[HSE] diamond-cubic germanium (Fd-3m, No. 227), pair made of substitutional silicon and substitutional phosphorus: binding energy (positive if they attract) (P_Ge(+1) + Si_Ge(0) → P_Ge–Si_Ge(+1)) = 0.01 eV